With HSE, we obtain for the (C_{N} + B_{N}) complex in hexagonal BN (at the measured lattice, charge 0, spin 1/2, about C1 symmetry, nucleus: N with 3 B at 1.47 to 1.48 Å, 2.76 Å from the atom with the most spin) an isotropic hyperfine parameter A_iso of ¹⁴N of 2.12 MHz, a nitrogen-14 anisotropic hyperfine parameter (A∥ − a)/2 of 1.10 MHz, a spin-up minus spin-down electron count in the atom's Voronoi cell of 0.018 electrons, a site-projected net spin of s character (PAW sphere) of 0.001 electrons and a local p-channel spin population (PAW-sphere projection) of 0.011 electrons.